DFT results

Calculations on gaseous Ta(OH)4⁻ (singlet, anion of: tetrahydroxotantalum) with ωB97X-D3(BJ) yield a ZPVE of 1.366 eV.

Calculations on gaseous Ge(OMe)4⁺ (doublet, cation of: tetramethoxygermane) with ωB97X-D3(BJ) yield a ZPVE of 4.536 eV.

With ωB97X-D3(BJ), we obtain for gaseous Hf(GeH3)Cl3⁻ (doublet, anion of: trichloro(germyl)hafnium) a ZPVE of 0.684 eV, a minimum harmonic frequency ω$_{min}$ of 44 cm-1 and a highest harmonic frequency of 2041 cm-1.

Calculations on gaseous SnF3Cl (name: chlorotrifluorotin) with ωB97X-D3(BJ) yield a ZPVE of 0.202 eV, a minimum harmonic frequency ω$_{min}$ of 125 cm-1 and a highest harmonic frequency of 682 cm-1.

With ωB97X-D3(BJ), we obtain for gaseous Ir(C5Me5)(CO)2 (name: dicarbonyl(pentamethylcyclopentadienyl)iridium) a ZPVE of 6.577 eV.

With ωB97X-D3(BJ), we obtain for gaseous BH3(OH2)⁺ (doublet, cation of: aquatrihydridoboron) a ZPVE of 1.430 eV, a minimum harmonic frequency ω$_{min}$ of 233 cm-1 and a highest harmonic frequency of 3795 cm-1.

Calculations on gaseous Nb(SH)5 (name: pentakis(sulfanyl)niobium) with ωB97X-D3(BJ) yield a ZPVE of 1.331 eV.

Calculations on gaseous Pt(O2CH)2 (name: bis(formato)platinum) with ωB97X-D3(BJ) yield a ZPVE of 1.350 eV.

With ωB97X-D3(BJ), we obtain for gaseous MgEt(NH2)⁻ (doublet, anion of: amido(ethyl)magnesium) a ZPVE of 2.352 eV.

Calculations on gaseous TeO2Br⁻ (singlet, anion of: bromodioxotellurium) with ωB97X-D3(BJ) yield a ZPVE of 0.160 eV.

Calculations on gaseous CrOF2⁺ (doublet, cation of: difluorooxochromium) with ωB97X-D3(BJ) yield a ZPVE of 0.230 eV.

Calculations on gaseous [InH3]2 (name: indium trihydride dimer) with ωB97X-D3(BJ) yield a ZPVE of 1.071 eV, a minimum harmonic frequency ω$_{min}$ of 170 cm-1 and a highest harmonic frequency of 1915 cm-1.

Calculations on gaseous WCl2Br⁻ (quintet, anion of: bromodichlorotungsten) with ωB97X-D3(BJ) yield a ZPVE of 0.068 eV.

Calculations on gaseous GaF3(NHMe2) (name: (dimethylamine)trifluorogallium) with ωB97X-D3(BJ) yield a ZPVE of 2.808 eV.

With ωB97X-D3(BJ), we obtain for gaseous ZnMeBr⁺ (doublet, cation of: bromo(methyl)zinc) a ZPVE of 0.917 eV, a minimum harmonic frequency ω$_{min}$ of 46 cm-1 and a highest harmonic frequency of 3222 cm-1.

Calculations on gaseous InMe(OH) (name: hydroxo(methyl)indium) with ωB97X-D3(BJ) yield a ZPVE of 1.298 eV, a minimum harmonic frequency ω$_{min}$ of 17 cm-1 and a highest harmonic frequency of 3906 cm-1.

With ωB97X-D3(BJ), we obtain for gaseous ZnMe(NSi2H6) (name: (disilylamido)(methyl)zinc) a ZPVE of 2.525 eV.

Calculations on gaseous TiCpMe2 (name: (cyclopentadienyl)dimethyltitanium) with ωB97X-D3(BJ) yield a ZPVE of 4.155 eV.

With ωB97X-D3(BJ), we obtain for gaseous Ru(CNMe)⁻ (doublet, anion of: (methyl isocyanide)ruthenium) a ZPVE of 1.259 eV, a minimum harmonic frequency ω$_{min}$ of 74 cm-1 and a highest harmonic frequency of 3066 cm-1.

Calculations on gaseous TiCl4(SMe2)⁺ (doublet, in loosely held pieces, cation of: tetrachloro(dimethyl sulfide)titanium) with ωB97X-D3(BJ) yield a ZPVE of 2.246 eV.

With ωB97X-D3(BJ), we obtain for gaseous TaF4(OH)⁻ (doublet, anion of: tetrafluoro(hydroxo)tantalum) a ZPVE of 0.576 eV, a minimum harmonic frequency ω$_{min}$ of 63 cm-1 and a highest harmonic frequency of 3754 cm-1.

Calculations on gaseous Ir(Me-amd)(C2H4)2⁺ (doublet, cation of: (N,N'-dimethylacetamidinato)bis(ethylene)iridium) with ωB97X-D3(BJ) yield a ZPVE of 6.617 eV.

Calculations on gaseous Zn(SiMe3)2⁻ (doublet, anion of: bis(trimethylsilyl)zinc) with ωB97X-D3(BJ) yield a ZPVE of 6.032 eV.

Calculations on gaseous InMe2(NSi2H6)⁺ (doublet, cation of: (disilylamido)dimethylindium) with ωB97X-D3(BJ) yield a ZPVE of 3.470 eV.

Calculations on gaseous Ir(iPr-amd)(CO) (name: carbonyl(N,N'-diisopropylacetamidinato)iridium) with ωB97X-D3(BJ) yield a ZPVE of 6.942 eV.

Calculations on gaseous TaMe⁺ (quartet, cation of: methyltantalum) with ωB97X-D3(BJ) yield a ZPVE of 0.904 eV, a minimum harmonic frequency ω$_{min}$ of 415 cm-1 and a highest harmonic frequency of 3105 cm-1.

Calculations on gaseous In(tBu)2 (name: bis(tert-butyl)indium) with ωB97X-D3(BJ) yield a ZPVE of 6.564 eV.

With ωB97X-D3(BJ), we obtain for gaseous CrS2 (name: chromium disulfide) a ZPVE of 0.049 eV.

With ωB97X-D3(BJ), we obtain for gaseous CoI⁺ (quartet, cation of: cobalt monoiodide) a ZPVE of 0.019 eV and an ω$_e$ of 301 cm-1.

With ωB97X-D3(BJ), we obtain for gaseous W(OMe)2 (name: dimethoxotungsten) (remark: a ground state's spin is unsure) a ZPVE of 2.297 eV.

With ωB97X-D3(BJ), we obtain for gaseous BH(OiPr)⁻ (singlet, anion of: hydrido(isopropoxo)boron) a ZPVE of 2.932 eV.

With ωB97X-D3(BJ), we obtain for gaseous CH2⁻ (doublet, anion of: methylene) a ZPVE of 0.428 eV.